With LDA + Landauer transport, we obtain for Mn substituting for Sc at the Σ11 (113)[1-10] symmetric tilt grain boundary of L1₂ Al₃Sc (1.81 solute atoms per nm²) (remark: the same calculation in r2SCAN missed its lab check on pure metals' clean boundaries; what a magnetic solute adds depends strongly on the functional; may not be converged) an impurity-induced excess boundary resistance (resistance × area) of -0.020 fΩ m², an ASR (area-specific resistance) of 1.70 fΩ m², a mean electron reflection probability of 49.3 % and a G/A (Landauer) of 0.2906 ×10¹⁵ S/m².
With HSE06 ΔSCF on r²SCAN+rVV10 geometries, we obtain for a Hf atom (in C16H41HfN4; bonded to 4 N, and to O of the surface) of reacted Hf(NEt2)4 (turned into C16H41HfN4 (with H from the slab, on O)) on hydroxylated monoclinic HfO2(-111), with 2.3 terminal OH and 2.3 bridging OH per nm² (coverage 0.57 per nm²) (remark: its lab check passed, but had no case like this; other products may be lower; less sure for a transition metal in a compound) a XPS chemical shift of Hf 4f7/2 from the substrate component of -1.23 eV.
With HSE06 on r²SCAN geometries, we obtain for an O atom (bonded to 1 In and 2 Ga; 2.99 Å from the defect) at an O vacancy (charge 0; the missing O was bonded to 2 In and 1 Zn; nearest metals In at 1.7 Å, In at 1.9 Å, Zn at 2.0 Å, Zn at 2.9 Å and Ga at 3.6 Å) in amorphous multicomponent oxide with In, Ga and Zn cations in a mole ratio of 2:1:2 (remark: such values missed their lab check; a learned potential made the glass) a ¹⁷O NMR quadrupolar coupling parameter C_Q of 4.45 MHz.
Calculations on Sb on Be's site in wurtzite BeO (P63mc) (charge +1) with PBEsol (partly with r²SCAN force constants) + T-matrix (remark: not checked against measurements; the defect's scattering is probably a little low; a charged defect's resonance can depend on the cell's size) yield a lowest resonance frequency of phonon scattering from scattering phase shifts, sharp and broad resonances alike of 1.9 THz.
With DFT (r2SCAN), we obtain for a gallium dangling bond back-bonded to three nitrogen atoms near the interface of SiO₂ on polar Al₀.₂₅Ga₀.₇₅N faces (0.6 Å into the Al0.25Ga0.75N from interface 1, the metal face, (0001), of Al0.25Ga0.75N against SiO2, total charge 0, reaction: among the atoms of Ga• + HF, a step that breaks F-H and forms Al-F and O-H) (remark: one path at one site in one model; an end point may not be fully relaxed; the path dips below its end; not checked against measurements) an energy change from the isolated neutral dangling bond and gaseous HF to the final state of -1.71 eV.
Calculations on the hafnium-iron pair (Hf_{Ga}–Fe_{Ga}) in β-gallium(III) oxide (charge +1, spin 5/2, on the Ga site with 6 O at a mean 2.00 Å and the Ga site with 6 O at a mean 2.00 Å, about C1 symmetry, nucleus: Hf with 6 O at 2.01 to 2.15 Å, part of the defect, 3.13 Å from the atom with the most spin) with hybrid DFT (HSE06) yield a Voronoi spin population of the atom of 0.001 electrons.
Calculations on He interstitial at the (111) coherent twin boundary in aluminum (Fm-3m, cubic) (relative to its lowest site in the bulk) with r²SCAN (VASP) (remark: not checked against measurements) yield an E_site at d = 0.0 Å from the fault center (next to 3 Al) of -0.240 eV, an E_site at d = 1.1 Å from the fault center (next to 1 Al) of -0.050 eV, an E_site at d = 1.5 Å from the fault center (next to 4 Al) of 0.030 eV, an E_site at d = 3.8 Å from the fault center (next to 4 Al) of 0.041 eV and an E_site at d = 6.2 Å from the fault center (next to 4 Al) of 0.090 eV.
With RPBE//r²SCAN+rVV10, we obtain for the reaction BCl* → B* + Cl* (decomposition of an adsorbed fragment; the group's Cl moves to a surface Ge atom that is bonded to its site) bridging neighbouring atoms of two dimers in one row (Si and Si) on otherwise clean 2×1 surface of fully strained Si₀.₅Ge₀.₅(001) on Si, in-plane strain −2.0% (2.36 nm² cell) (remark: not checked against measurements; a state with two lone dangling bonds may have a lower, spin-polarized form; one random arrangement of the alloy; the reference surface relaxed to a lower form) a ΔrE of 0.37 eV.
With TASK, we obtain for a complex of one oxygen vacancy and 2 hydrogen atoms near the interface of orthorhombic-phase Hf₀.₅Zr₀.₅O₂(100) on amorphous SiO₂ (0.6 Å into the amorphous SiO2 from interface 1) (remark: one site in one model; a metastable level in HSE06; the same calculation in HSE06 missed its lab check) a trap energy above the o-Hf₀.₅Zr₀.₅O₂ valence band maximum, +2/+1 transition of 4.43 eV and a trap energy above the o-Hf₀.₅Zr₀.₅O₂ valence band maximum, +1/0 transition of 2.12 eV.
Calculations on interstitial O in amorphous InGaZnO4 (at a site where it rests at charge 0 as a peroxide ion, with O bonded to Ga at 2.04 Å, Zn at 2.16 Å, In at 2.27 Å, and O bonded to Ga at 2.06 Å, Ga at 2.15 Å, In at 2.42 Å) with DD-PBE0 (remark: a learned potential made the glass; not checked against measurements, and a related check on crystals missed; a single hole may be bound too weakly; one site in one model; includes a lasting rearrangement of the glass; a lower form of another sort isn't counted) yield a defect correlation energy U_eff of -0.94 eV.
Calculations on Sc- and P-codoped o-HfO₂ (Pca2₁), Sc at 6.25% and P at 6.25% of the cation sublattice (stress-free, one quasi-random Hf28Sc2P2O64 cell, uniform polarization reversal through the tetragonal structure) with r²SCAN+rVV10 (remark: the tetragonal structure is distorted) yield a mean anion–cation relative displacement of 0.430 Å and an average dynamical charge per anion along the switching path of -1.93 e.
Calculations on P21/c Hf₀.₅Zr₀.₅O₂ with 12.5% of the cations replaced by Y and 6.25% by Mo (stress-free, one quasi-random Hf13Zr13Y4Mo2O64 cell) with DFT (r2SCAN) (remark: not checked against measurements) yield a relative energy (polar Pca2_1 phase = 0) of -35.7 meV per formula unit.
With HSE06 (partly with r²SCAN force constants) + T-matrix and Boltzmann transport, we obtain for Ag on Al's site in wurtzite AlN (P63mc) (charge +1, 3 unpaired electrons, no free-carrier scattering, 1e20 defects/cm³, 300 K, relaxation-time approximation) (remark: the same calculation in r2SCAN missed its lab check on dopants that give free carriers; the defect's scattering is probably a little low; leaves out scattering by the defect's spin or reorientation; from a small supercell, whose images affect the defect strongly) an upper cutoff frequency for 50% of the cumulative phonon thermal conductivity of 5.6 THz and a cutoff phonon mean free path for 50% accumulation of κ_lat of 65 nm.
With LAK on r²SCAN geometries, we obtain for an O atom (bonded to 1 In and 2 Ga; 3.53 Å from the defect) at interstitial H (charge -1; as a hydroxyl; nearest metals Ga at 2.3 Å, Ga at 2.5 Å, In at 2.5 Å, In at 3.2 Å and In at 3.2 Å) in amorphous ternary oxide containing indium and gallium in a mole ratio of 1 to 1 (remark: such values missed their lab check; a learned potential made the glass; metals trap two of the electrons, and in HSE06 such forms are almost never as stable as charge +1; includes a lasting rearrangement of the glass; the sign means little, as η is near 1) a ¹⁷O NMR quadrupolar coupling parameter C_Q of 5.55 MHz.
With DD-r²SCAN, we obtain for the phosphorus-lithium pair (P_{N}–Li_{Ga}) in gallium(III) nitride (in its lowest form at each charge) (remark: not checked against measurements) a relaxation volume for q = -2, EF at the VBM of 13.7 Å3, a relaxation volume for q = -2, EF at the CBM of 1.7 Å3, a formation energy shift per percent of tensile biaxial (001) strain, q = -2, at EF = EV of -238 meV/% and a strain derivative of the defect formation energy under uniaxial tension along [100], charge state -2, Fermi level at the VBM of -80 meV/%.
With PBEsol ΔSCF on HSE06 geometries, we obtain for an O atom (bonded to 2 Si at 1.62 Å with an angle of 142°; 4.8 Å from the defect's centre; 4.1 Å into the amorphous SiO2 from the interface) at an O vacancy (charge 0; 5.5 Å into the amorphous SiO2 from the interface) in a stack of SiO₂ film on the GaN(1-100) substrate (remark: atoms' shifts narrowly missed their lab check; one small model of the interface) an EB(O 1s, with defect) − EB(O 1s, same atom without defect) of -0.03 eV, an O 1s initial-state shift referenced to the same atom without the defect of -0.02 eV and a final-state relaxation contribution to the O 1s BE shift vs. the same atom with no defect of -0.01 eV.
With DFT (r2SCAN), we obtain for the carbon-carbon pair (C_{S}–C_{S}) in tungstenite (tungsten disulphide) (P6₃/mmc, hexagonal) (2H polytype, at the measured lattice, charge 0, D3h symmetry, atom: the other of the defect's two C, with 1 C and 3 W as neighbours) a single-atom spring constant k_max along the stiffest direction with all other atoms clamped of 21.2 eV/Å², an on-site force constant along the intermediate principal axis (all other atoms fixed) of 20.8 eV/Å² and a self-force constant along the softest principal axis with the rest of the lattice frozen of 16.4 eV/Å².
Calculations on the band of the bend of CH bonded to two C and Hf (mixed with the C-C stretch of CH bonded to two C and Hf; the 2nd highest in wavenumber of 5 such; 2 modes per cell) at the reacting site after the step O-Hf(C5H5)(NMe2)(OH)* + H2O → O-Hf(C5H5)(OH)2* + HNMe2 (earlier: HfCp(NMe2)3 binds at O-H and loses NMe2 as HNMe2, then H2O replaces the grafted group's NMe2 with OH, releasing HNMe2) on α-cristobalite SiO2(101) with 4.9 single silanols per nm² (1.6 nm² cell) with DFT (PBEsol) (remark: not checked against measurements; the product may have lower forms; rough, from few k-points) yield an IR band intensity per simulation cell (sum over both field directions parallel to the surface) of 1.7 km/mol.
Calculations on Cl diffusing along the Σ11 (113)[1-10] STGB of fcc Rh with DFT (PBEsol) (remark: the same calculation in r2SCAN missed its lab check) yield an activation energy for diffusion along [1-10] (including any defect formation energy) of 2.41 eV, an activation energy for diffusion along [33-2] (including any defect formation energy) of 3.21 eV, a minimum activation energy over directions, referenced to bulk diffusion of -0.77 eV and a lowest grain-boundary diffusion activation energy relative to bulk, including the segregation energy of -1.55 eV.
With DFT (r2SCAN), we obtain for S on As's site next to a vacancy of In in CuAu-I ordered InGaAs2 (P-4m2) (an ordered alloy, in its lowest form at each charge) (remark: the spin is unsure; not checked against measurements) a P_min (q = 0), lowest principal value of the elastic dipole tensor Pij (P > 0 for expansion) of -14.0 eV, a middle principal value of the elastic dipole tensor Pij at q = 0 (positive = expands the crystal) of -10.7 eV and a largest eigenvalue of the defect force-dipole tensor at charge 0 (positive when the defect expands the lattice) of -3.9 eV.
With optB88-vdW//rev-vdW-DF2, we obtain for MoBr₄* + SiH₃* → MoBr₃* + SiH₃Br* on the Si-terminated hexagonal MoSi₂(10-11) surface (remark: the same calculation in rev-vdW-DF2 missed its lab check; the surface itself rearranges; the path's real top is probably higher; only an estimate, as no saddle converged; further bonds break past the saddle) an activation energy relative to the separately adsorbed reactants of 0.70 eV.
Calculations on a substitutional gold dopant (Au_{C}) in carbon (Fd-3m, cubic) (charge 0, spin 3/2, about Td symmetry, nucleus: Au with 4 C at 1.91 Å, part of the defect and with the most spin) with r²SCAN on HSE06 geometries yield a Voronoi spin population of the atom of 0.616 electrons.
With hybrid DFT (HSE06), we obtain for the sulfur-nitrogen pair (S_{P}–N_{P}) in gallium(III) phosphide (charge 0, spin 1/2, about Cs symmetry, nucleus: Ga with 1 N at 2.03 Å and 3 P at 2.39 to 2.42 Å, 3.28 Å from the atom with the most spin, mean of 2 alike) (remark: this charge is never the stable one; rough, as it's sensitive to the k-mesh; the isotropic part lacks core polarization) a ⁶⁹Ga A-tensor eigenvalue of least magnitude of 104 MHz, an intermediate-magnitude principal value of the ⁶⁹Ga hyperfine tensor of 106 MHz and a ⁶⁹Ga principal hyperfine coupling constant (largest in magnitude) of 118 MHz.
With DFT (PBEsol), we obtain for the band of the O-H stretch of weakly hydrogen-bonded OH bonded to Ge (one mode per cell) at the reacting site after the step O-H* + HfCl4 → O-HfCl3* + HCl on (OH + H)/Ge(100)-(2×1) with one pair on every dimer and all pairs oriented alike along the row (1.3 nm² cell) (remark: not checked against measurements; the product may have lower forms; rough, from few k-points) an IR band intensity per simulation cell (sum over both field directions parallel to the surface) of 780 km/mol.
With HSE06 ΔSCF on r²SCAN+rVV10 geometries, we obtain for a C atom (bonded to 2 H and C, and to Si of the surface) of intact adsorbed C2H4 on pristine (0001) facet of β-phase Si₃N₄ (coverage 0.67 per nm²) (remark: not checked against measurements; the surface is metastable, as it has a lower form) a ΔEB(C 1s) relative to C coordinated by 2 H and one C in C₂H₄ gas of -1.44 eV.
With r²SCAN ΔSCF on HSE06 geometries, we obtain for an In atom (bonded to 6 O at 2.12 to 2.23 Å; 3.8 Å from the defect's centre; 2.1 Å into the amorphous In2O3 from the interface) at an In vacancy with added 3 H (charge 0; 3.4 Å into the amorphous In2O3 from the interface) in a stack of amorphous In₂O₃ with an amorphous HfO₂ overlayer (remark: atoms' shifts narrowly missed their lab check; one small model of the interface; includes a wider rearrangement of the stack) an EB(In 3d, with defect) − EB(In 3d, same atom without defect) of 0.26 eV.
With r²SCAN+rVV10 on rescaled rev-vdW-DF2 geometries, we obtain for a single Mn dopant replacing a host atom 4.4 Å under the Ru(10-11) surface (remark: the same calculation in rev-vdW-DF2 missed its lab check on pure metals) a substitution energy relative to an isolated Mn atom and bulk Ru of -3.41 eV.
Calculations on the adsorbed product of the step BH3 → BH2* + H* on clean Cu(111) surface (coverage 1.14 per nm²) with r²SCAN on r²SCAN+rVV10 geometries (remark: the product may have lower forms) yield a work function after adsorption of 4.90 eV.
Calculations on a C atom (in C6H5CoO; bonded to O and Co, and to Ti of the surface) of the adsorbed product of the step CoCp(CO)2 → Co(C5H5)(CO)* + CO* on bare TiN(100) (coverage 0.86 per nm²) with r²SCAN+rVV10 (remark: the product may have lower forms) yield a d_C-O of 1.21 Å, a d_C-Co of 1.65 Å, a C–Ti(surf) bond length of 2.52 Å and a perpendicular height above the outermost heavy atom of the adsorbate-free substrate of 2.3 Å.
Calculations on the etch step (*C)3Si• + Br2(g) → (*C)3SiBr + Br(g) (the dangling bond taking Br from Br2) on (0001)-oriented 4H-SiC in which every outermost silicon atom carries one hydrogen atom (0.98 nm² cell) with rev-vdW-DF2//r²SCAN+rVV10 (remark: not checked against measurements; on the hexagonally stacked one of this polytype's two terraces; without the halogen atom's spin-orbit coupling) yield a ΔE_rxn with reactants and products at infinite separation of -1.75 eV and an energy of the adsorbed products relative to the separated reactants of -2.20 eV.
With PBEsol on HSE06 geometries, we obtain for substitutional bismuth on the indium site (Bi_{In}) in bixbyite indium(III) oxide (Ia-3, cubic) (charge +1, spin 1/2, on the In site with 6 O at a mean 2.19 Å, about C2 symmetry, nucleus: In with 6 O at 2.13 to 2.22 Å, 3.89 Å from the atom with the most spin, mean of 2 alike) (remark: the isotropic part lacks core polarization) an A_iso(¹¹⁵In) of 37.0 MHz and a ¹¹⁵In anisotropic HF coupling A_aniso (A∥ = A_iso + 2A_aniso) of 1.20 MHz.
Calculations on the NiAl(110) surface carrying 13.0 adsorbed nitrogen atoms per nm², with no adsorbates beforehand (0.92 nm² cell) with r²SCAN+rVV10 (remark: a rebuilt layer, which a real surface needn't reach; its electronic state is in doubt; r2SCAN+rVV10's magnetism here may be an artefact) yield a mean net atomic charge (Bader) before modification, surface Al that gains 1 added N neighbours of 2.00 e, an avg. Bader partial charge, surface Al carrying 1 added N, after modification of 1.99 e, a pre-modification average Al–Ni back-bond distance (bonds that remain unbroken) at surface Al sites that bind 1 added N of 2.457 Å and a mean bond distance from surface Al carrying 1 added N to its back-bonded Ni neighbours, intact bonds, after modification of 2.591 Å.